Calculated properties

With HSE06, we obtain for a neutral V_In center in Cu2InO4 (I41/a) (calculated in a cell of 28 atoms) a net spin moment of the cell of 1 μB and a largest spin moment on one atom of 0.355 μB.

With HSE06+D3(BJ), we obtain for a neutral H_i center in MoNb2S8Zr (Imm2) (calculated in a cell of 24 atoms) (remark: doubtful) a net spin moment of the cell of 2.994 μB.

Calculations on a Nb_Pt center in Ba4O6Pt (R-3c) (1/4 substitution) with HSE06 yield a net spin moment of the cell of 1 μB and a largest spin moment on one atom of 0.288 μB.

Calculations on a P_Ti center in ramsdellite O2Ti (1/8 substitution) with r²SCAN yield a net spin moment of the cell of 1 μB and a largest spin moment on one atom of 0.511 μB.